Computed values

* gaseous As4, name: tetraarsenic: binary-encounter-Bethe (BEB) theory on G0W0 levels//ωB97X-D3(BJ) (remark: not checked against measurements) electron-impact ionization rate constant (Maxwellian EEDF, T_e = 2 eV) 1.5e-15 m³/s, electron-impact ionization rate constant (Maxwellian EEDF, T_e = 3 eV) 9.1e-15 m³/s, electron-impact ionization rate constant (Maxwellian EEDF, T_e = 5 eV) 4.5e-14 m³/s, electron-impact ionization rate constant (Maxwellian EEDF, T_e = 10 eV) 1.8e-13 m³/s
* gaseous SnCl2I, name: dichloroiodotin: binary-encounter-Bethe (BEB) theory on G0W0 levels//ωB97X-D3(BJ) (remark: not checked against measurements) electron-impact ionization rate constant (Maxwellian EEDF, T_e = 2 eV) 5.6e-16 m³/s, electron-impact ionization rate constant (Maxwellian EEDF, T_e = 3 eV) 4.5e-15 m³/s, electron-impact ionization rate constant (Maxwellian EEDF, T_e = 5 eV) 2.8e-14 m³/s, electron-impact ionization rate constant (Maxwellian EEDF, T_e = 10 eV) 1.3e-13 m³/s